{"formula": "HfO2/SiO2 on Si0.5Ge0.5(001) strained to Si", "case": "Hf atom (bonded to 7 O at 2.07 to 2.30 Å; 4.0 Å into the amorphous HfO2 from the SiO2/HfO2 interface nearest the channel's upper face) in a stack", "xc": "HSE06", "remark": "one small model of the interface; the alloy is an ordered stand-in", "q_Hf (IAO, ground state) [e]": 1.55}